DFT results

AlInP₂(100) (P4̄m2) [zincblende (110)]/BaTi₂O₅(101̄) (C2) interface by r2SCAN+rVV10 → work of separation 1.35 J/m², shortest distance across 1.82 Å, interface dipole 1.01 eV